DFT results

Formula; Case; Method; Remark; Result
In-substituted, oxygen-deficient TiO2 (α-PbO2 type, 2 Ti replaced and 1 O removed per 16 f.u.); lowest-energy config. found, stress σ = 0, s.g. P1; HSE06 on r2SCAN+rVV10 geometries; "not checked against measurements; the α-PbO2-type cell's phonons weren't tested"; theoretical energy gap 4.2 eV
antipolar o-HfO2 (Pbca) with Ti substituted at 12.5% of the cation sites; lattice-matched to the polar phase's (001) plane under -2% biaxial strain, own minimum-energy orientation, cation disorder from a single Hf28Ti4O64 SQS; HSE06 on r2SCAN+rVV10 geometries; not checked against measurements; theoretical energy gap (counting any defect levels) 4.6 eV
4-layer stack of WSi2N4 in AbBcBbA BcCaCcB CaAbAaC BcCaCcB stacking; stacking sequence read from the bottom up, capital letters denote anions; HSE06 on r2SCAN+rVV10 geometries; not checked against measurements; theoretical energy gap 2.5 eV
polar orthorhombic (Pca21) ZrO2 with Zn on 3.12% of the cation sites and compensating vacancies on 1.56% of the O sites; film orientation (001), biaxial strain +2%, one Zr31ZnO63 SQS, switching path: uniform, via Pbcm, oxygen through the cation planes; HSE06 on r2SCAN+rVV10 geometries; -; theoretical energy gap (at the transition state) 4.5 eV
HfS2 monolayer on a polar single-layer CuBiP2S6 substrate; √3×√3/1×1 supercell, twist angle 30°, polar layer strained to match, its polarization pointing away from HfS2, which is on its Cu-free side; HSE06 on r2SCAN+rVV10 geometries; not checked against measurements; theoretical energy gap 1.9 eV
non-polar orthorhombic (Pbcn) Hf0.5Zr0.5O2 with Ge on 3.12% of the cation sites and Ti on 3.12% of the cation sites; stress-free, one quasi-random Hf15Zr15GeTiO64 cell; HSE06 on r2SCAN+rVV10 geometries; not checked against measurements; theoretical energy gap (counting any defect levels) 5.3 eV
O-deficient, N-doped monoclinic HfO2 (P21/c), 3.12% of anion sites holding N and 1.56% of O sites empty for charge neutrality; in its most stable orientation for a coherent match to the (001) plane of the polar polymorph under -2% biaxial strain, Hf32O61N2 supercell; PBEsol; not checked against measurements; theoretical energy gap (counting any defect levels) 3.5 eV
a parallel bilayer of MgBr2 on SnSe2 in AbC AbC stacking; sites lettered from the bottom, anions in capitals, strained to a common lattice; HSE06 on r2SCAN+rVV10 geometries; not checked against measurements; theoretical energy gap 1.5 eV